{"formula": "gaseous PCl2(SH)", "case": "name: dichloro(sulfanyl)phosphine", "xc": "G0W0@ωB97X-D3(BJ)//ωB97X-D3(BJ)", "remark": "not checked against measurements", "binding energy of occupied level 10 counted down from the HOMO, degenerate levels counted once [eV]": 23.7, "binding energy of occupied level 11 counted down from the HOMO, degenerate levels counted once [eV]": 25.5, "binding energy of occupied level 12 counted down from the HOMO, degenerate levels counted once [eV]": 26.9}